Computed values

GGA-PBEsol gives HfMoWO₉ [No. 99] a spin polarization near the Fermi level of -39.16 % and a maximum site-projected spin moment of 0.487 Bohr magnetons.

GGA-PBEsol gives a neutral Ni-on-Zn antisite in Ti2Ni9Zn [P4/mmm] (48-atom cell) a spin polarization near the Fermi level of -21.97 %.